DFT results

[RPBE on r2SCAN geometries] WC (space group P-6m2), Re on W's site, rich limits set by the pure elements or spontaneous vacancies, ignoring other compounds (remark: not checked against measurements): solution energy of Re under W-rich conditions, relative to bulk Re = 0.14 eV, solution energy of Re under C-rich conditions, relative to bulk Re = -0.27 eV
[HSE06 on r2SCAN geometries] an extra Ti atom in fluorosilicate glass (SiOF) with 7% F, charge +1, Fermi level at mid-gap, mean over cells' lowest sites (remark: not checked against measurements; the glass is a bond-switching model): dissolution energy with respect to a free Ti atom = -3.43 eV
[PBEsol on r2SCAN geometries] densified a-SiO₂ with one extra Co atom, charge state q = +3, electron chemical potential at midgap, average over the cells' most stable sites (remark: not checked against measurements; the glass is a bond-switching model; charge or spin leaves the guest in some cells): dissolution energy relative to bulk Co = 8.20 eV, dissolution energy with respect to a free Co atom = 2.38 eV
[PBE0-D3(BJ) on r2SCAN+rVV10 geometries] amorphous ZrSiO₄ network, one H2O molecule, most stable site in a single supercell, center 2.42 Å from the nearest unperturbed host atom, shortest guest–host distance d(H–O) = 1.60 Å (remark: not checked against measurements; a learned potential made the glass; bonds of the glass change; for the intact gas, which may also react with the glass): solution energy (relative to the free gas, negative if bound) = -1.24 eV
[optB86b-vdW on r2SCAN geometries] Al₃Nb (space group I4/mmm, tetragonal), cadmium replacing aluminum (Cd_{Al}), most stable of the symmetry-inequivalent sites, chemical-potential limits from the pure elements or the onset of spontaneous vacancies, other compounds neglected (remark: not checked against measurements): solution energy of Cd under Nb-rich conditions, relative to bulk Cd = 0.55 eV, solution energy of Cd under Al-rich conditions, relative to bulk Cd = 1.11 eV
[optB86b-vdW on r2SCAN geometries] Ta5N6 (space group P63/mcm), interstitial Ga (remark: not checked against measurements): dissolution energy of Ga, referenced to bulk Ga = 3.00 eV
[r2SCAN+rVV10] amorphous La₂Si₂O₇ network, one He atom, most stable site in a single supercell, center 2.96 Å from the nearest unperturbed host atom, shortest guest–host distance d(He–La) = 2.96 Å (remark: not checked against measurements; a learned potential made the glass): solution energy (relative to the free gas, negative if bound) = -0.05 eV, change in zero-point energy on dissolution = 0.02 eV
[r2SCAN+rVV10 on r2SCAN geometries] Ga atom dissolved interstitially in amorphous Zn₂SiO₄, charge state q = +3, electron chemical potential at midgap, average over the cells' most stable sites (remark: not checked against measurements; a learned potential made the glass): dissolution energy relative to bulk Ga = -1.69 eV, dissolution energy with respect to a free Ga atom = -4.72 eV
[RPBE on r2SCAN geometries] AlRu (space group Pm-3m, cubic), chromium replacing aluminum (Cr_{Al}) (remark: not checked against measurements): Cr impurity formation energy, referenced to bulk Cr and bulk Al = 1.16 eV
[r²SCAN] IrSi (space group Pnma, orthorhombic), gold replacing silicon (Au_{Si}), element-rich limits at μ_i = μ_i(pure element) or where a vacancy formation energy reaches zero, other compounds neglected (remark: not checked against measurements): solution energy of Au under Ir-rich conditions, relative to bulk Au = 1.98 eV, solution energy of Au under Si-rich conditions, relative to bulk Au = 3.44 eV
[r²SCAN] NbC (space group Fm-3m), K on Nb's site (remark: not checked against measurements; may not be converged with the cell's size): K impurity formation energy, referenced to bulk K and bulk Nb = 7.02 eV
[r2SCAN+rVV10 on rescaled r2SCAN geometries] CTa₂ (space group P-3m1, trigonal), V_Ta–F complex, F coordination: 3 Ta, incl. E_f(V_Ta) vs. elemental Ta, F source: F₂ gas (remark: not checked against measurements): solution energy without ZPE correction = 1.63 eV, E_sol incl. r2SCAN ZPE = 1.66 eV
[PBEsol on r2SCAN geometries] interstitial Ag atom in amorphous hydrogenated silicon carbonitride, a-SiCN:H, containing 21 at.% H, charge state 0, averaged over the lowest-energy site in each cell (remark: not checked against measurements; the glass is a bond-switching model; charge or spin leaves the guest in some cells; the guest binds to a flaw of the glass in some cells; the glass settled further in some cells): dissolution energy relative to bulk Ag = 1.51 eV, dissolution energy with respect to a free Ag atom = -1.58 eV
[r²SCAN] Mo2C (space group Pbcn), Ga on C's site, rich limits set by the pure elements or spontaneous vacancies, ignoring other compounds (remark: not checked against measurements): solution energy of Ga under Mo-rich conditions, relative to bulk Ga = 3.99 eV, solution energy of Ga under C-rich conditions, relative to bulk Ga = 4.50 eV
[r2SCAN on r2SCAN+rVV10 geometries] amorphous GeS₂ network, one N2 molecule, most stable site in a single supercell, center 3.79 Å from the nearest unperturbed host atom, shortest guest–host distance d(N–S) = 3.41 Å (remark: not checked against measurements; a learned potential made the glass): solution energy (relative to the free gas, negative if bound) = -0.07 eV
[optB86b-vdW on r2SCAN geometries] NbSi₂ (space group P6₂22, hexagonal), potassium replacing niobium (K_{Nb}) (remark: not checked against measurements): K impurity formation energy, referenced to bulk K and bulk Nb = 6.57 eV
[RPBE on r2SCAN geometries] NZr (space group Fm-3m, cubic), bismuth replacing zirconium (Bi_{Zr}) (remark: not checked against measurements): Bi impurity formation energy, referenced to bulk Bi and bulk Zr = 7.10 eV
[PBEsol on r2SCAN geometries] IrO₂ (space group P4₂/mnm, tetragonal), palladium replacing oxygen (Pd_{O}), element-rich limits at μ_i = μ_i(pure element) or where a vacancy formation energy reaches zero, other compounds neglected (remark: not checked against measurements): solution energy of Pd under Ir-rich conditions, relative to bulk Pd = 4.96 eV, solution energy of Pd under O-rich conditions, relative to bulk Pd = 6.29 eV
[RPBE on r2SCAN geometries] Nb4N3 (space group I4/mmm), Au at the N position, the lowest of the inequivalent sites, rich limits set by the pure elements or spontaneous vacancies, ignoring other compounds (remark: not checked against measurements): solution energy of Au under Nb-rich conditions, relative to bulk Au = 5.29 eV, solution energy of Au under N-rich conditions, relative to bulk Au = 7.11 eV
[optB86b-vdW on r2SCAN geometries] Ni₂Si (space group Pnma, orthorhombic), tin replacing silicon (Sn_{Si}) (remark: not checked against measurements): Sn impurity formation energy, referenced to bulk Sn and bulk Si = 1.69 eV
[HSE06 on r2SCAN geometries] an extra Sb atom in amorphous Al2O3, charge +1, Fermi level at mid-gap, mean over cells' lowest sites (remark: not checked against measurements; a learned potential made the glass): dissolution energy with respect to a free Sb atom = 0.06 eV
[PBEsol on r2SCAN geometries] WN (space group Pm-3m), Mg on W's site (remark: not checked against measurements): Mg impurity formation energy, referenced to bulk Mg and bulk W = 1.41 eV
[PBEsol on r2SCAN geometries] Mo atom dissolved interstitially in amorphous As₂Se₃, charge state q = +1, electron chemical potential at midgap, average over the cells' most stable sites (remark: not checked against measurements; a learned potential made the glass; the guest binds to a flaw of the glass in some cells): dissolution energy relative to bulk Mo = -0.29 eV, dissolution energy with respect to a free Mo atom = -7.40 eV
[r2SCAN+rVV10 on rescaled r2SCAN geometries] Nb (space group Im-3m, cubic), fluorine at an interstitial site (Fᵢ), lowest-energy site, F coordinated by 6 Nb, F from HF with H₂ released (remark: not checked against measurements): solution energy without ZPE correction = 0.41 eV, E_sol incl. r2SCAN ZPE = 0.36 eV
[r²SCAN] an extra Co atom in amorphous AlN, charge +3, Fermi level at mid-gap, mean over cells' lowest sites (remark: not checked against measurements; a learned potential made the glass; an electronic state is unsure; charge or spin leaves the guest in some cells): dissolution energy relative to bulk Co = 4.16 eV, dissolution energy with respect to a free Co atom = -0.47 eV
[r²SCAN] Ni atom dissolved interstitially in amorphous Ta₂O₅, charge state q = +1, electron chemical potential at midgap, average over the cells' most stable sites (remark: not checked against measurements; a learned potential made the glass): dissolution energy relative to bulk Ni = 0.23 eV, dissolution energy with respect to a free Ni atom = -4.36 eV
[PBEsol on r2SCAN geometries] TiTaN2 (space group I41/amd), interstitial Pd, an ordered alloy (remark: not checked against measurements): dissolution energy of Pd, referenced to bulk Pd = 9.05 eV
[PBEsol on r2SCAN geometries] Pd₂Si (space group P-62m, hexagonal), beryllium replacing palladium (Be_{Pd}), most stable of the symmetry-inequivalent sites, chemical-potential limits from the pure elements or the onset of spontaneous vacancies, other compounds neglected (remark: not checked against measurements): solution energy of Be under Pd-rich conditions, relative to bulk Be = 1.13 eV, solution energy of Be under Si-rich conditions, relative to bulk Be = -0.02 eV
[r²SCAN] Co atom dissolved interstitially in amorphous Na₂Si₂O₅, charge state q = +1, electron chemical potential at midgap, average over the cells' most stable sites (remark: not checked against measurements; a learned potential made the glass): dissolution energy relative to bulk Co = 1.44 eV, dissolution energy with respect to a free Co atom = -3.19 eV
[optB86b-vdW on r2SCAN geometries] HfN (space group Fm-3m, cubic), iron replacing hafnium (Fe_{Hf}), element-rich limits at μ_i = μ_i(pure element) or where a vacancy formation energy reaches zero, other compounds neglected (remark: not checked against measurements): solution energy of Fe under Hf-rich conditions, relative to bulk Fe = 2.94 eV, solution energy of Fe under N-rich conditions, relative to bulk Fe = 1.28 eV
[r²SCAN] an extra Bi atom in amorphous Ta4N5, relaxed from the largest voids, mean over sites (remark: not checked against measurements; a learned potential made the glass; an estimate, as the glass settled further at some sites): dissolution energy relative to bulk Bi = 2.29 eV
[rev-vdW-DF2 on r2SCAN+rVV10 geometries] amorphous GeSe₂ network, one NH3 molecule, most stable site in a single supercell, center 3.22 Å from the nearest unperturbed host atom, shortest guest–host distance d(N–Ge) = 2.15 Å (remark: not checked against measurements; a learned potential made the glass; bonds of the glass change): solution energy (relative to the free gas, negative if bound) = -0.80 eV